Calculated properties

We ran rev-vdW-DF2//r²SCAN+rVV10 on butylsilane adsorbed on amorphous SiO2 with 4.1 OH per nm² (1.45 nm² cell) (remark: not checked against measurements; one patch of a glass that a learned potential made; the slab has a lower form) and found that its molecular ΔE_ads (negative for binding) is -0.67 eV.